Calculated properties

Crystal & Space group & Theory & Result & measured \\
\hline
ZrO2 & C2/m, no. 12 & r2SCAN meta-GGA & density ρ 4.37 g/cm^3; decomposition energy (negative if stable) 140 meV/atom; cohesive energy per atom 7.39 eV per atom & ZrO2 (phase not stated): density 5.76 g/cm³, cohesive energy 7.573 eV per atom (heats of formation) \\
Ni2SiTe4 & P21/m, no. 11 & r²SCAN+rVV10 & density ρ 6.35 g/cm^3; decomposition energy (negative if stable) 70 meV/atom; cohesive energy per atom 3.70 eV per atom; DOS at EF 0.27 per eV per atom & - \\
Ta2Zn4N & R-3m, no. 166 & r2SCAN meta-GGA & density ρ 10.68 g/cm^3; decomposition energy (negative if stable) 173 meV/atom; cohesive energy per atom 4.09 eV per atom; DOS at EF 0.29 per eV per atom & - \\
FeSnSe3 & P-1 & r²SCAN+rVV10 & density ρ 5.58 g/cm^3; decomposition energy (negative if stable) 17 meV/atom; cohesive energy per atom 3.71 eV per atom; DOS at EF 0.08 per eV per atom & - \\
Co6InN3 & Cm, no. 8 & r2SCAN meta-GGA & density ρ 7.65 g/cm^3; decomposition energy (negative if stable) 226 meV/atom; cohesive energy per atom 4.31 eV per atom; DOS at EF 0.48 per eV per atom & - \\
Hf2NbFe & Imm2, no. 44 & r2SCAN meta-GGA & density ρ 11.34 g/cm^3; decomposition energy (negative if stable) 55 meV/atom; cohesive energy per atom 6.00 eV per atom; DOS at EF 0.69 per eV per atom & - \\
Zr4TaNbN6 & P-62m, no. 189 & r2SCAN meta-GGA & density ρ 7.87 g/cm^3; decomposition energy (negative if stable) 183 meV/atom; cohesive energy per atom 7.06 eV per atom; DOS at EF 0.47 per eV per atom & - \\
ZnMnSn2N4 & I-4, no. 82 & r²SCAN+rVV10 & density ρ 6.26 g/cm^3; decomposition energy (negative if stable) 80 meV/atom; cohesive energy per atom 4.06 eV per atom & - \\